| Crystal | Symmetry | Functional | me* [m0] | experiment |
|---|---|---|---|---|
| wurtzite aluminium phosphide | No. 186 | DFT (r2SCAN) | 0.33 | - |
| C9H7NO4 | No. 4 | r2SCAN+rVV10 | 25.00 | - |
| C5H15Cl2NPW | No. 2 | r2SCAN+rVV10 | 5.80 | - |
| cadmium indium selenide | No. 121 | r2SCAN+rVV10 | 0.15 | CdIn2Se4 (α, P-42m): electron mass = 0.15 m_e (300 K, thermoelectric power) |
| MgLi14Si4 | No. 122 | DFT (r2SCAN) | 0.39 | - |
| Cs2CaMgBi2 | P-4m2 | r2SCAN+rVV10 | 0.16 | - |
| CuK2F8 | No. 12 | DFT (r2SCAN) | 4.10 | - |
| C4H8N10O2 | No. 2 | r2SCAN+rVV10 | 7.00 | - |
| CsNiPO4·6H2O | No. 216 | r2SCAN+U | 6.60 | - |
| Cd2La2AsPO2 | No. 99 | DFT (r2SCAN) | 0.46 | - |
| TiNdLiO4 | No. 129 | DFT (r2SCAN) | 0.92 | - |
| SnRbSb | No. 160 | r2SCAN+rVV10 | 0.25 | - |
| Ga2SeS2 | No. 9 | DFT (r2SCAN) | 0.27 | - |
| RaAl(BO3)F2 | P63/m | DFT (r2SCAN) | 0.42 | - |
| TiP2O6F2 | No. 147 | r2SCAN+rVV10 | 4.10 | - |
| TiNpNa2S4 | No. 10 | DFT (r2SCAN) | 2.10 | - |
| RbYF4 | Cmcm | DFT (r2SCAN) | 0.60 | - |
| TiCu2S3 | No. 12 | DFT (r2SCAN) | 1.30 | - |
| VCr2ScO6 | No. 146 | r2SCAN+U | 9.10 | - |
| Cs2NaCoH6 | P-3m1 | DFT (r2SCAN) | 1.10 | - |
| CaSb3O4Br3 | I4mm | r2SCAN+rVV10 | 0.36 | - |
| AlSr2GeP | No. 11 | r2SCAN+rVV10 | 0.51 | - |
| ZnSrF4 | No. 88 | DFT (r2SCAN) | 0.57 | - |
| GaMnCsF6 | No. 74 | r2SCAN+U | 0.52 | - |
| Na2YCl5 | Cmcm | r2SCAN+rVV10 | 2.30 | - |
| BeN2H6F2 | No. 14 | r2SCAN+rVV10 | 0.57 | - |
| lanthanum ytterbium oxide | No. 62 | DFT (r2SCAN) | 25.00 | - |
| InZnBr3 | No. 1 | r2SCAN+rVV10 | 0.67 | - |
| OsCs2O2Br4 | No. 139 | r2SCAN+rVV10 | 0.94 | - |
| RbPCl4 | No. 12 | r2SCAN+rVV10 | 1.80 | - |
| Na2AsBr5 | No. 5 | r2SCAN+rVV10 | 0.55 | - |
| Na2HTeSO5F3 | No. 14 | DFT (r2SCAN) | 2.20 | - |